Calculated properties

| Formula | Case | Theory | Remark | Result |
|---|---|---|---|---|
| β-Si3N4 (0001) with surface densities of 6.0 nm⁻² for NH2 and 6.0 nm⁻² for NH | C atom (in C6H18N3Zr; bonded to 3 H and C; one of 2 alike) of the adsorbed product of the step N-Zr(NEtMe)3* + NH3 → N-Zr(NH2)(NEtMe)2* + HNEtMe (earlier: Zr(NEtMe)4 binds at N-H and loses NEtMe as HNEtMe), at a coverage of 0.67/nm² | r2SCAN ΔSCF on r2SCAN+rVV10 geometries | not checked against measurements; the product may have lower forms | core-level C 1s binding-energy shift relative to C bonded to 3 H and C in gaseous Zr(NEtMe)4 -1.43 eV; initial-state part of the C 1s shift (relative to C bonded to 3 H and C in gaseous Zr(NEtMe)4) -0.56 eV; final-state (screening) part of the C 1s shift (relative to C bonded to 3 H and C in gaseous Zr(NEtMe)4) -0.87 eV |
| clean amorphous HfO2 | C atom (in C2H3O2; bonded to 2 O and C) of reacted acetic acid (split into C2H3O2 (on Hf) and H (on O)), at a coverage of 0.84/nm² | PBEsol ΔSCF on r2SCAN+rVV10 geometries | not checked against measurements; one small patch, and a learned potential made the glass; other products may be lower; less sure, as electrons probably drifted into a level that the hole pulls down | C 1s binding energy minus that of C bonded to 2 O and C in gaseous AcOH -1.35 eV |